Formula & Symmetry & Method & Computed band gap [eV] \\
\hline
tetragonal HfGeS$_{4}$ & I4$_{1}$/a, #88 & HSE & 0.9 \\